{"compound": "adsorbate-free Rh(111)", "system": "Cl atom (bonded to 3 Rh of the surface) of reacted BCl3 (split into BCl2 (on Rh) and Cl (on Rh)), coverage 1.01 per nm²", "method": "RPBE ΔSCF on r²SCAN+rVV10 geometries", "remark": "its lab check passed, but had no case like this; other products may be lower", "core-level Cl 2p3/2 binding energy (from the Fermi level, calibrated to one measured line) [eV]": 198.71}
{"compound": "hydroxylated (-111) surface of monoclinic ZrO2 with 4.5 bridging OH groups per nm²", "system": "Cl atom (in Cl3Hf; bonded to Hf, and to Zr of the surface) of the adsorbed product of the step O-H* + HfCl4 → O-HfCl3* + HCl, coverage 0.75 per nm²", "method": "r²SCAN ΔSCF on r²SCAN+rVV10 geometries", "remark": "its lab check passed, but had no case like this; the product may have lower forms", "core-level Cl 2p3/2 binding energy (from the vacuum level of the adsorbate-free surface, calibrated to one measured line) [eV]": 202.97}
{"compound": "α-cristobalite SiO2(101) with 4.9 single silanols per nm²", "system": "Cl atom (in Cl3H2HfO2Y; bonded to Hf; accepting an H bond from O; one of 3 alike) of the adsorbed product of the step Y-O-H* + HfCl4 → Y-O-HfCl3* + HCl (earlier: YCp3 binds at O-H and loses Cp as CpH, then H2O replaces the grafted group's Cp with OH, releasing CpH (twice)), coverage 0.61 per nm²", "method": "PBEsol ΔSCF on r²SCAN+rVV10 geometries", "remark": "its lab check passed, but had no case like this; one OH had gained or lost an atom beforehand, which the equation doesn't show; the product may have lower forms", "core-level Cl 2p3/2 binding energy (from the vacuum level of the adsorbate-free surface, calibrated to one measured line) [eV]": 205.37}
{"compound": "clean amorphous InGaZnO4", "system": "Cl atom (bonded to Si, and to Zn of the surface) of intact adsorbed Si2Cl6, coverage 0.86 per nm²", "method": "PBEsol ΔSCF on r²SCAN+rVV10 geometries", "remark": "its lab check passed, but had no case like this; one small patch, and a learned potential made the glass; at best metastable, as a reacted form is lower", "core-level Cl 2p3/2 binding energy (from the vacuum level of the adsorbate-free surface, calibrated to one measured line) [eV]": 205.72}
{"compound": "hydroxyl-covered monoclinic HfO2(-111) with OH densities of 2.3 nm⁻² (terminal) and 2.3 nm⁻² (bridging)", "system": "Cl atom (bonded to Si, and to Hf of the surface; Cl-Si 2.14 Å, Cl-surface Hf 2.99 Å) of intact adsorbed SiCl4, coverage 0.76 per nm²", "method": "HSE06 ΔSCF on r²SCAN+rVV10 geometries", "remark": "its lab check passed, but had no case like this; at best metastable, as a reacted form is lower", "core-level Cl 2p3/2 binding energy (from the vacuum level of the adsorbate-free surface, calibrated to one measured line) [eV]": 204.94}
{"compound": "adsorbate-free Ru(0001)", "system": "Cl atom (in Cl2Si; bonded to Si, and to Ru of the surface) of reacted SiHCl3 (split into Cl2Si (on Ru), H (on Ru) and Cl (on Ru)), coverage 0.99 per nm²", "method": "PBEsol ΔSCF on r²SCAN+rVV10 geometries", "remark": "its lab check passed, but had no case like this; other products may be lower", "core-level Cl 2p3/2 binding energy (from the Fermi level, calibrated to one measured line) [eV]": 198.81}
{"compound": "adsorbate-free Cu(111)", "system": "Cl atom (in Al2Cl5; bonded to 2 Al) of reacted Al2Cl6 (split into Al2Cl5 (on Cu) and Cl (on Cu)), coverage 1.14 per nm²", "method": "PBEsol ΔSCF on r²SCAN+rVV10 geometries", "remark": "its lab check passed, but had no case like this; other products may be lower", "core-level Cl 2p3/2 binding energy (from the Fermi level, calibrated to one measured line) [eV]": 199.74}
{"compound": "bare anatase TiO2(101)", "system": "Cl atom (in Cl2Hf; bonded to Hf) of the adsorbed product of the step HfCl3* → HfCl2* + Cl* (earlier: HfCl4 dissociates at its bond to Cl), coverage 0.86 per nm²", "method": "PBEsol ΔSCF on r²SCAN+rVV10 geometries", "remark": "its lab check passed, but had no case like this; the product may have lower forms", "core-level Cl 2p3/2 binding energy (from the vacuum level of the adsorbate-free surface, calibrated to one measured line) [eV]": 203.96}
{"compound": "Mo(110), with half a layer of O in threefold hollows (2×1)", "system": "Cl atom (in Cl4Ta; bonded to Ta; one of 2 alike) of reacted TaCl5 (split into Cl4Ta (on Mo and O) and Cl (on Mo)), coverage 0.89 per nm²", "method": "RPBE ΔSCF on r²SCAN+rVV10 geometries", "remark": "its lab check passed, but had no case like this; other products may be lower", "core-level Cl 2p3/2 binding energy (from the Fermi level, calibrated to one measured line) [eV]": 198.48}
{"compound": "bare rutile SnO2(110)", "system": "Cl atom (bonded to Sn of the surface) of the adsorbed product of the step HfCl4 → HfCl3* + Cl*, coverage 0.78 per nm²", "method": "HSE06 ΔSCF on r²SCAN+rVV10 geometries", "remark": "its lab check passed, but had no case like this; the product may have lower forms", "core-level Cl 2p3/2 binding energy (from the vacuum level of the adsorbate-free surface, calibrated to one measured line) [eV]": 204.28}
{"compound": "adsorbate-free Ir(111)", "system": "Cl atom (bonded to 3 Ir of the surface) of reacted SiMeCl3 (split into CH3Cl2Si (on Ir) and Cl (on Ir)), coverage 0.98 per nm²", "method": "RPBE ΔSCF on r²SCAN+rVV10 geometries", "remark": "its lab check passed, but had no case like this; other products may be lower", "core-level Cl 2p3/2 binding energy (from the Fermi level, calibrated to one measured line) [eV]": 198.83}
{"compound": "AlN(0001) with a 3:4 ratio of adsorbed F to top-layer Al", "system": "Cl atom (in Cl3Si; bonded to Si; Cl-Si 2.04 Å) of reacted SiCl4 (split into Cl3Si (on F) and Cl (on Al)), coverage 1.00 per nm²", "method": "PBEsol ΔSCF on r²SCAN+rVV10 geometries", "remark": "its lab check passed, but had no case like this; the slab has an unscreened polarization field; the slab's own field lowers the top's lines by roughly 0.55 eV against the substrate's; other products may be lower", "core-level Cl 2p3/2 binding energy (from the vacuum level of the adsorbate-free surface, calibrated to one measured line) [eV]": 207.00}